DFT results

Calculations on the As(Se) defect in TaMoS3Se in R3m (1 in 4) with rVV10 yield a near-Fermi-level density of states (DOS, window half-width ≈ 0.4 eV) of 0.603 states/eV per atom. With hybrid DFT (HSE06), we obtain for the (10-10) surface plane of Sc2Co3Al in P63/mmc (8.7 Å film) a calculated electronic band gap of 0.00 eV. Calculations on the Vac(H)^× defect (site 3 of 5) in InNH5OF4 in P-1 (24-atom cell) with evGW@r2SCAN yield a calculated occupied-unoccupied gap of 7.232 eV. With DFT-PBEsol, we obtain for Ti3GaN in R-3m a near-Fermi-level density of states (DOS, window half-width ≈ 0.4 eV) of 1.049 states/eV per atom. With DFT-PBEsol, we obtain for the Si(C) defect (site 5 of 6) in HfTaNbC3 in P3m1 (1 in 24) a substitutional energy of 2.37 eV. With hybrid DFT (HSE06), we obtain for the (11-20) surface plane of VMoN2 in P-6m2 (5.6 Å film) (remark: doubtful: it includes the strain energy of another functional's geometry) a surface energy σ of 2.83 J/m^2. With vdW-DF-cx, we obtain for SrLa2Al2Ge4 in Cm (remark: doubtful: it includes the strain energy of another functional's geometry) an E_mix (ref. Sr3Al2Ge4 and La3Al2Ge4, both C2/m) of 27.80 meV atom⁻¹. Calculations on the Vac(Pt)^× defect (site 1 of 4) in YZr2Pt9 in P4/mmm (24-atom cell) with r2SCAN+SOC yield a near-Fermi-level density of states (DOS, window half-width ≈ 0.4 eV) of 0.366 states/eV per atom. With DFT-PBEsol, we obtain for the (010) surface plane of In2MnZr2S6 in C2/m (10.9 Å film) (remark: not the ground state) a surface energy σ of 0.81 J/m^2. Calculations on the (11-20) surface plane of Sr2AsI in R-3m (18.2 Å film) with HISS yield an IP of 3.96 eV. With AM05, we obtain for HfNb2Ir9 in P-3m1 a formation energy of -0.67 eV/atom. Calculations on the (100) surface plane of CaScPt2Al in I-4m2 (12.5 Å film) with r2SCAN+SOC yield a near-Fermi-level density of states (DOS, window half-width ≈ 0.2 eV) of 0.517 states/eV per atom.